DFT results

| crystal | case | functional | remark | Bader charge on O in the ground state [e] | Bader charge of O with the core hole (hole charge included) [e] |
|---|---|---|---|---|---|
| hydroxylated monoclinic HfO2(001), with 7.6 bridging OH per nm² | surface O atom (bonded to 2 Hf, and to C of the adsorbate; 0.1 Å below the adsorbate-free surface's top heavy atom) beside reacted hexafluorobutadiene (turned into C4HF6 (with H from the slab, on Hf and O)), coverage 0.95 per nm² | r2SCAN on r2SCAN+rVV10 geometries | other products may be lower | -1.29 | -0.75 |